Calculations on Zn₄SbB₃O₁₀ (#8) (+1% strain applied along the [100] axis) with PBE yield a calculated minimum direct band gap of 2.980 eV.